crystal & functional & result \\
\hline
cubic AlAs(100) covered by monoclinic HfTe$_{3}$(001), fit 2 & r²SCAN+rVV10 & minimum interfacial distance 2.79 angstrom; potential step due to the interface dipole -0.483 eV \\
hexagonal MoS$_{2}$(0001) covered by hexagonal K$_{3}$As(0001) & r²SCAN+rVV10 & interfacial work of separation 0.523 J/m^2; minimum interfacial distance 3.18 angstrom; potential step due to the interface dipole -2.63 eV \\